Calculated properties

According to DFT (PBEsol), 2H-CuAlO2 (P63/mmc) has a formation enthalpy of -2.11 eV per atom.